First-principles data

monoclinic ordered Sn<sub>0.5</sub>Si<sub>0.5</sub>HfO<sub>4</sub> (space group C2/m) / r2SCAN meta-GGA / average electron effective mass 0.42 m_e